GGA-PBEsol run on monoclinic C1 Ga1 Nb1 W1 in #6 finished: volume = 13.5 Å³ per atom
r²SCAN+D3(BJ) run on monoclinic Bi4 Ca1 O8 Sr1 in #8 finished: volume = 17.4 Å³ per atom
PET-MAD-S 1.6 (machine-learned potential) run on orthorhombic Ag1 Al1 Cu1 Ni1 in #47, biaxially strained by +1% in the (001) plane finished: volume = 13.3 Å³ per atom
r²SCAN run on tetragonal Cl5 Cu1 Fr2 in #123, biaxially strained by +1.5% in the (001) plane finished: volume = 35.1 Å³ per atom